scalar-relativistic ωB97M-V predicts that an isolated neutral Co–Ta atom pair (spin-polarized (unrestricted), lowest state found) (remark: unlike r2SCAN's) has a net number of unpaired spins (0.7 Å apart) of 2 and a net number of unpaired spins (1.2 Å apart) of 2.
harmonic transition-state theory on RPBE//rev-vdW-DF2 gives CH(a) → C(a) + H(a) over the Al/Co-terminated CoAl(110) facet a log10 of the forward rate constant in s⁻¹ (200 °C) of 1.8, a log10 of the forward rate constant in s⁻¹ (300 °C) of 3.8 and a log10 of the forward rate constant in s⁻¹ (400 °C) of 5.2.
RPBE//rev-vdW-DF2 gives the reaction CH3NH2* → CH3* + NH2* on Al-terminated Al3Ti(110) (remark: not checked against measurements) a reaction energy (each species adsorbed separately) of -0.51 eV.
PBE0-D3(BJ)//ωB97X-D3(BJ) gives the gas-phase ion-pair formation e⁻ + AuMe(PF3) → Au(PF3)⁺ + CH3⁻ + e⁻ (remark: not checked against measurements) a thermochemical threshold energy at 0 K of 10.59 eV.
PBEsol on HSE06 geometries predicts that a N-on-Si antisite (NSi) in β-silicon nitride (charge +2, spin 1/2, about Cs symmetry, nucleus: N with 3 Si at 1.72 to 1.76 Å, 2.77 Å from the atom with the most spin, mean of 2 alike) has an isotropic ¹⁴N hyperfine coupling a of 5.46 MHz, an axial ¹⁴N hyperfine coupling b (A∥ = a + 2b) of 4.75 MHz, a quadrupole coupling eQVzz/h of ¹⁴N of -1.54 MHz and a net spin on the atom (in its Voronoi cell) of 0.088 electrons.
detailed balance with unit sticking on optB88-vdW//rev-vdW-DF2 gives Ru(CH2CHCHCH2)(PhEt) adsorbed on Ru(10-15) (PhEt: ethylbenzene) (remark: the same calculation in rev-vdW-DF2 missed its lab check on binding energies) a log10 of the desorption rate constant in s⁻¹ (200 °C) of -30.5, a log10 of the desorption rate constant in s⁻¹ (300 °C) of -22.2 and a log10 of the desorption rate constant in s⁻¹ (400 °C) of -16.4.
ωB97M-V with measured sublimation enthalpies and rev-vdW-DF2's formation energy of the solid gives the reaction 4 Al(CH3)3(g) + RhCl3(g) → RhAl(s) + 3 Al(CH3)2Cl(g) + 6 CH3(g) (remark: this method missed its lab check) a reaction enthalpy at 298 K of 1.18 eV.
transition-state theory on optB88-vdW//r2SCAN+rVV10 predicts that the reaction Mo(NMe2)4 → C8H23MoN4* + H* (by C-H scission; Mo(NMe2)4 = tetrakis(dimethylamido)molybdenum) on bare Mo(110) surface (in-plane cell area 1.12 nm², pressure of the gas 10 Pa) (remark: r2SCAN+rVV10 missed its lab check on sticking probabilities; other bonds change too; with estimated vibrations) has a log10 of the reverse rate constant in s⁻¹ (250 °C) of -3.2 and a log10 of the reaction probability per collision (250 °C) of 0.0.
ωB97X-D3(BJ) gives gaseous Ga(SMe)3 (name: tris(methanethiolato)gallium) a Ga-S distance (center to ligand) of 2.178 Å and a S-Ga-S angle of 120 degrees.
PBE0-D3(BJ)//ωB97X-D3(BJ) predicts that the gas-phase ligand exchange SiH3N(CH3)2 + Al(CH3)3 → SiH3CH3 + Al(N(CH3)2)(CH3)2 (remark: not checked against measurements) has an activation enthalpy at 298 K (from separated reactants, singlet path) of -2.7 kJ/mol.
r2SCAN predicts that amorphous indium zinc oxide (In:Zn = 1:3 in atomic ratio) with interstitial hydrogen (sample #4 (153 atoms), Fermi level at the CBM, relative to ½H$_2$) (remark: a learned potential made the glass; not checked against measurements) has a formation energy at the most stable site (charge +1) of -1.09 eV and a formation energy at the most stable site (charge -1, counting only the hydride at -1) of 1.22 eV.
r2SCAN with HSE06 band edges gives Se on O's site in ZrO2 [P42/nmc] (remark: the carriers may be the host's own) a zero phonon line (hole capture at charge -2) of 5.05 eV, a relaxation energy (hole capture at charge -2) of 0.69 eV, a mean phonon energy (hole capture at charge -2) of 58 meV, a classical barrier to nonradiative capture (hole capture at charge -2) of 6.83 eV and an emission width at 300 K (hole capture at charge -2) of 0.53 eV.
transition-state theory on rev-vdW-DF2//r2SCAN+rVV10 predicts that HfCl4 adsorbed on a full inhibitor layer of bis(dimethylamino)dimethylsilane (bound by SiMe2(NMe2)2 + H* → SiC4H12N* + C2H7N; 2.1 per nm²), less one molecule per cell, on OH-terminated amorphous SiO$_2$ (4.1 OH nm⁻²) (slab cell with a surface area of 1.45 nm²) (remark: not checked against measurements; one patch of a glass that a learned potential made; the reference layer relaxed to a lower form; the slab has a lower form; with estimated vibrations) has a Arrhenius activation energy of molecular desorption (250 °C) of 0.83 eV, a log10 of the rate constant of molecular desorption in s⁻¹ (150 °C) of 8.1, a log10 of the rate constant of molecular desorption in s⁻¹ (250 °C) of 10.0 and a log10 of the rate constant of molecular desorption in s⁻¹ (350 °C) of 11.3.
r2SCAN+rVV10 gives the reaction O-H* + HfCl4 → O-HfCl3* + HCl at a full inhibitor layer of bis(dimethylamino)dimethylsilane (bound by SiMe2(NMe2)2 + H* → SiC4H12N* + C2H7N; 3.1 per nm²), less one molecule per cell, on amorphous Ta2O5 with 4.7 OH per nm² (1.27 nm² cell) (remark: not checked against measurements; one patch of a glass that a learned potential made; other bonds change too; the slab has a lower form) a transition-state energy (relative to the separated reactants) of -0.32 eV, a shift of the transition-state energy by the inhibitor (inhibited less uninhibited surface, each at its best site) of 1.05 eV and a reaction energy (from the separated reactants to the separated products) of -0.20 eV.
PBEsol gives wurtzite AlN with In on 8.33% of the cation sites (stress-free, one quasi-random Al44In4N48 cell) (remark: the same calculation in r2SCAN+rVV10 missed its lab check) an electromechanical coupling kt² of 6.7 %.
DD-PBE0 on HSE06 geometries gives In at a substitutional site (InSi) in silicon (charge 0, spin 1/2, about Cs symmetry, nucleus: Si with 4 Si at 2.34 to 2.36 Å, 6.16 Å from the atom with the most spin) (remark: the cell is far too small for this state; the isotropic part lacks core polarization) an isotropic ²⁹Si hyperfine coupling a of -1.35 MHz and an axial ²⁹Si hyperfine coupling b (A∥ = a + 2b) of -2.68 MHz.